Calculated properties

When Pt2EuB2 (C2/c, monoclinic) is calculated with PBE+U, the volume is 15.5 Å³/atom.
When Ga3In3P2As4 (Pm, monoclinic) is calculated with DFT (PBEsol), the formation energy is -0.24 eV/atom.
We ran HSE06@PBE on ordered InTe0.25Se0.375S0.375 (Pm, monoclinic) (+1.5% biaxial strain in the (001) plane) and found that its computed band gap is 0.77 eV.
When an ultrathin sheet of cobalt dichloride (+2.4% biaxial strain in its plane) is calculated with DFT-LDA, the work function is 5.98 eV.